Calculated properties

Q: What does DFT-PBEsol give for Mg₂Au₉Ag [P4/mmm]?
A: The density of states within about 0.4 eV of the Fermi level is 0.296 states/eV per atom.

Task: estimate the DFT-PBEsol result for MgScIrNi(110) surface [F4̄3m] (t_film = 6.6 Å).
Answer: density of states within about 0.2 eV of the Fermi level 0.513 states/eV per atom

Q: What does MACE-MPA-0 (machine-learned potential) give for CsRbV₂N₄ [F4̄3m]?
A: The elastic Debye temperature is 318.7 K.

Task: estimate the DFT-HSE06 result for a (11-20) film of IrCu3Al6 (about 8 Å thick, with Co for the outermost Al).
Answer: density of states within about 0.2 eV of the Fermi level 0.295 states/eV per atom, spin polarisation near the Fermi level -6.34 % and largest spin moment on one atom 2.138 μB

Task: estimate the DFT-r2SCAN result for KSn₂I₅ [Fmmm].
Answer: lattice constant c 15.85 Å

Task: estimate the MACE-MPA-0 (machine-learned potential) result for Co2PdAu6 [C2/m].
Answer: bulk modulus 141 GPa

Task: estimate the DFT-HSE06 result for neutral V_Hf (8-fold site) in Hf₅In₃ [P6₃/mcm] (32-site supercell).
Answer: density of states within about 0.4 eV of the Fermi level 0.623 states/eV per atom

Task: estimate the DFT-PBEsol result for NbPt₁₂Zn₃ [P4/mmm].
Answer: density of states within about 0.4 eV of the Fermi level 0.653 states/eV per atom

Task: estimate the DFT (LDA) result for CdCN₂(101̄0) surface [R3̄m] (t_film = 4.1 Å).
Answer: work function 5.5 eV

Task: estimate the DFT-HSE06 result for a (100) film of Pb2SnS3 (about 8 Å thick ({110} on the underlying cubic axes), with Cd for the outermost Pb).
Answer: calculated band gap 1.5 eV

Q: What does DFT-r2SCAN give for neutral Scᵢ in Sc₃ZrO [Pm3̄m] (35-atom supercell, elemental reference states)?
A: The formation energy is 3.4 eV.

Q: What does DFT-PBEsol give for RbSnInCl6 [P312]?
A: The shear modulus (Hill average) is 3.67 GPa, the Young's modulus (Hill average) is 10.08 GPa, the elastic constant C11 is 24.95 GPa, the elastic constant C12 is 19.58 GPa and the elastic constant C13 is 9.61 GPa.

Task: estimate the DFT-r2SCAN result for S_Se (site 2 of 2) in Sn₆Sb₂TeSe₃ [P1̄] (substitution level 1/9) (remark: doubtful: the cells may differ in a second way, such as a distortion that only some of them made, so their differences needn't come from the stated change).
Answer: density of states within about 0.4 eV of the Fermi level 0.371 states/eV per atom

Task: estimate the DFT-PBEsol result for ScTa₅Nb₁₀C₈ [Pm] (near pair).
Answer: density of states within about 0.4 eV of the Fermi level 0.524 states/eV per atom

Q: What does DFT (LDA) give for Al7BSb8 [Imm2]?
A: The mean electron effective mass is 0.17 m_e.

Task: estimate the DFT-HSE06 result for Pd_Rh in NbRhPtCu [I4̄m2] (substitution level 1/8).
Answer: substitution energy 0.3 eV